PET-MAD-S 1.6 (machine-learned potential) predicts that CsK2Ac3Te6 in C2/m has a bulk modulus B_0 of 25 GPa.
PET-MAD-S 1.6 (machine-learned potential) gives CaAuMgSi₂ in I-4m2, no. 119 a G_H of 42.55 GPa, an isotropic Young's modulus in the Voigt–Reuss–Hill (VRH) scheme of 107.2 GPa, a single-crystal elastic constant C11 of 128.9 GPa, a single-crystal elastic constant C12 of 33.55 GPa, a single-crystal elastic constant C13 of 49.98 GPa and a single-crystal elastic constant C33 of 152.5 GPa.
HISS predicts that Rh₂Bi₂SeS in P2₁, no. 4 (remark: doubtful) has a m_h* (harmonic average over directions) of 0.282 m₀.
DFT-HSE06 gives Ba₃SnS₄ in Pmm2, no. 25 (at 6 gigapascals) a theoretical E_g of 1.45 eV.